First-principles data

* AlCr2YO6 in R3: DFT (PBEsol) (remark: doubtful) mh* (harmonic average over directions) 4.391 m0
* wolframite-type WMgO4, uniaxial [010] strain of -1.5%: SCAN (remark: doubtful) mh* (harmonic average over directions) 3.997 m0
* CaTi2O5 in P-1: DFT (r2SCAN) (remark: doubtful) mh* (harmonic average over directions) 4.997 m0
* TiMg6O8 in Fm-3m, uniaxial [001] strain of -1%: DFT (PBEsol) mh* (harmonic average over directions) 1.964 m0, strain energy 0.660 meV atom⁻¹, stress along the uniaxial loading direction (positive for tension) -2.141 GPa
* Sn3Hf2S6Se4 in P3m1, external pressure of 2 GPa: DFT (LDA) mh* (harmonic average over directions) 0.291 m0
* Au2MgSiTe4 in I-42m: DFT (r2SCAN) (remark: doubtful: the gap is so narrow that the bands may be inverted) mh* (harmonic average over directions) 0.089 m0
* SbNO in I212121, uniaxial [001] strain of -4.5%: DFT (r2SCAN) mh* (harmonic average over directions) 2.750 m0, strain energy 1.885 meV atom⁻¹, stress along the uniaxial loading direction (positive for tension) -0.666 GPa
* Ga2Se3S2 in Cm: rev-vdW-DF2 mh* (harmonic average over directions) 0.340 m0
* WTiK2N4 in I-4: MS-PBEl mh* (harmonic average over directions) 0.868 m0
* Ba3VN3 in Cmcm: AK13 mh* (harmonic average over directions) 2.093 m0
* ScHSSe in Cmc21: AK13 mh* (harmonic average over directions) 0.702 m0
* HgAg2SiOTe3 in Cm: MVS mh* (harmonic average over directions) 0.506 m0
* ZnCu2Cl4 in I-42m: DFT (r2SCAN) mh* (harmonic average over directions) 1.982 m0
* Mo4Te7Se in Cm: TPSS mh* (harmonic average over directions) 1.778 m0
* Nb4SrBaO12 in P2/m: DFT (PBEsol) (remark: doubtful) mh* (harmonic average over directions) 1.725 m0
* InBi3Se6 in R-3m, R-3m ordering, 17% unlike pairs: r²SCAN+D3(BJ) mh* (harmonic average over directions) 0.467 m0, relative energy vs. R3m ordering 0.330 meV atom⁻¹
* CdKRbO2 in I4mm, (001) biaxial strain, ε = +1.5%: mBEEF (remark: doubtful) mh* (harmonic average over directions) 2.692 m0
* CaO in Pm-3m, at 2 GPa: DFT (PBEsol) mh* (harmonic average over directions) 0.689 m0
* NaIBr6 in P-1: DFT (PBEsol) (remark: doubtful) mh* (harmonic average over directions) 0.472 m0
* SnGeSi4N8 in Pm: GFN1-xTB (tight binding) mh* (harmonic average over directions) 2.424 m0, polycrystalline shear modulus in the Voigt-Reuss-Hill approximation 65.70 GPa, VRH-averaged elastic modulus E 170.8 GPa, isotropic Poisson ratio (VRH) 0.300, Vickers hardness HV from an empirical formula 9.920 GPa
* BiSrPbSbO6 in F-43m: AM05 mh* (harmonic average over directions) 0.656 m0
* Pt2Sn3S7Se3 in P3m1: r²SCAN+D3(BJ) mh* (harmonic average over directions) 1.778 m0
* C9H5N in P-1, -0.75% biaxial strain in the (001) plane: HLE16 (remark: doubtful) mh* (harmonic average over directions) 7.898 m0
* As3SeS2Cl3 in P1, P1 ordering, 53% unlike pairs: rVV10 (remark: doubtful) mh* (harmonic average over directions) 1.054 m0